Within HSE06+D3(BJ), a two-dimensional (2D) nanosheet of MoReS3Se (Cm, No. 8) (1 monolayer) is found to have a calculated Eg of 0.00 eV.

Within HSE06, the (11-20) surface plane of Ag2InO4Sc (P-3m1, No. 164) (8.1 Å thick film) is found to have a calculated Eg of 2.17 eV.

Within r2SCAN, As4CdSi2Zn (I-4, No. 82) is found to have a calculated Eg of 1.29 eV.

The (110) surface plane of Ga2MnPd (P4/mmm, No. 123) (7.9 Å thick film) was studied in HSE06, where its calculated Eg equals 0.00 eV.

Within HSE06, a film, in (100) orientation, of Ag8Au3 (around 9 Å thick, {510} surface in the parent cubic setting, substitutional Zn on the outermost Ag sites) is found to have a calculated Eg of 0.00 eV.

In experiments on bulk As2Cd (I4122), the band gap is 1.0 eV (approximate value, crystalline). The (100) surface plane of As2Cd (P2_1/c, No. 14) (9.6 Å thick film) was studied in r2SCAN, where its calculated Eg equals 0.78 eV.

Within HSE12s, MgCu2Zn4 (I4/mmm) is found to have a calculated Eg of 0.00 eV.

RuTi2 (Cmcm, No. 63) was studied in HSE06, where its calculated Eg equals 0.00 eV.

Within HSE06, Cs2Se3TeTi2 (P1, No. 1) is found to have a calculated Eg of 1.87 eV.

The (110) surface of Cs2AgRhF6 (Fm-3m) (12.4 Å film) was studied in PBEsol, where its calculated Eg equals 0.70 eV.

Within r2SCAN, HfNb2Si2W (Fmm2, No. 42) is found to have a calculated Eg of 0.00 eV.

Ni3Sr2 (P-3m1, No. 164) was studied in HSE06, where its calculated Eg equals 0.00 eV.

Al2Cu4In2S6SeTe (P1, No. 1) was studied in PBE0, where its calculated Eg equals 2.54 eV.

CoCu3Ni (Cm, No. 8) was studied in PBEsol+DMFT, where its calculated Eg equals 0.00 eV.

AgAu2RhSc4 (R-3m, No. 166) was studied in HSE06, where its calculated Eg equals 0.00 eV.

The (110) surface plane of C6Ta5W (C2/m, No. 12) (8.9 Å thick film) was studied in HSE06, where its calculated Eg equals 0.00 eV.

Within PBEsol, Ba3ScAlO6 (Cmcm) is found to have a calculated Eg of 1.71 eV.

Within HISS, CFLaN2 (P2_1/m, No. 11) is found to have a calculated Eg of 4.76 eV.

Within HSE06, In4PAsSb2 (P3m1) is found to have a calculated Eg of 0.00 eV.

A film, in (101) orientation, of GeTh2 (thickness ~12 Å, Sn replacing the outermost Ge atoms) was studied in HSE06, where its calculated Eg equals 0.00 eV.

The (110) surface plane of L21 InPd2Ti (6.7 Å thick film) was studied in optB88-vdW, where its calculated Eg equals 0.00 eV.

Within HISS, a film, in (001) orientation, of BCsH4 (roughly 14 angstroms thick, using the ordered phase's crystallographic axes, outermost hydrogen atoms replaced by bromine) is found to have a calculated Eg of 0.00 eV.

Within HSE12s, CoMn2S6 (C2/m, No. 12) is found to have a calculated Eg of 0.00 eV.

Within HISS, the (001) surface plane of Ca2CdO3 (Immm, No. 71) (10.0 Å thick film) is found to have a calculated Eg of 3.19 eV.